Computed values

rSCAN gives IrSb3Se3S5 (space group No. 8) a density of electronic states g(E) within roughly 0.4 eV on either side of the Fermi level of 0.393 states/eV per atom.

GGA-PBEsol gives Ru2Si3Ge (space group No. 224) a density of electronic states g(E) within roughly 0.4 eV on either side of the Fermi level of 0.653 states/eV per atom.

HSE gives MgZrCoRh (space group No. 111) a density of electronic states g(E) within roughly 0.4 eV on either side of the Fermi level of 0.266 states/eV per atom.

AM05 predicts that VCd12 (space group Im-3) has a density of electronic states g(E) within roughly 0.4 eV on either side of the Fermi level of 0.492 states/eV per atom, a spin polarisation in the vicinity of the Fermi level of 16.60 % and a maximum site-projected spin moment of 2.579 μB.

r²SCAN gives RuZr5N5 (space group No. 12) (+3% uniaxial strain along [100]) a density of electronic states g(E) within roughly 0.4 eV on either side of the Fermi level of 0.505 states/eV per atom and a uniaxial stress (tension positive) of 5.629 GPa.

GGA-PBEsol predicts that Nb2WMoCo8 (space group No. 156) has a density of electronic states g(E) within roughly 0.4 eV on either side of the Fermi level of 1.514 states/eV per atom, a Hill shear modulus of 123.7 GPa, an E_Hill of 323.7 GPa, a c11 of 487.1 GPa, a c12 of 191.2 GPa and a c13 of 174.0 GPa.

BEEF-vdW gives MgHf2Ni9 (space group No. 123) (+2.4% biaxial strain in the (001) plane, other dimensions held) a density of electronic states g(E) within roughly 0.4 eV on either side of the Fermi level of 0.857 states/eV per atom, a spin polarisation in the vicinity of the Fermi level of -20.17 % and a maximum site-projected spin moment of 0.354 μB.

GGA-PBEsol predicts that CdSnS2 (space group No. 47) has a density of electronic states g(E) within roughly 0.4 eV on either side of the Fermi level of 0.098 states/eV per atom.

optB88-vdW predicts that Nb3InO9 (space group No. 183) (on the lattice of W3InO9) has a density of electronic states g(E) within roughly 0.4 eV on either side of the Fermi level of 0.451 states/eV per atom.

GGA-PBEsol gives Ba2Nb5O9 (space group P4/mmm) a density of electronic states g(E) within roughly 0.4 eV on either side of the Fermi level of 0.212 states/eV per atom.

r²SCAN gives SrPt4Bi6 (space group No. 15) a density of electronic states g(E) within roughly 0.4 eV on either side of the Fermi level of 0.273 states/eV per atom.

r²SCAN gives Pd8Ni3Pt (space group P1) (-0.8% uniaxial strain along [100]) a density of electronic states g(E) within roughly 0.4 eV on either side of the Fermi level of 0.960 states/eV per atom, a spin polarisation in the vicinity of the Fermi level of -44.29 %, a maximum site-projected spin moment of 1.202 μB, an energy relative to the unstrained structure of 0.414 meV/atom and a uniaxial stress (tension positive) of -1.158 GPa.